Simulation summary

According to HSE06, the point defect Ti_Ta in trigonal Ta2LaBa3O9 [P-3m1, no. 164] (1 in 6) has a density of states within about 0.4 eV of the Fermi energy of 0.186 states/eV per atom.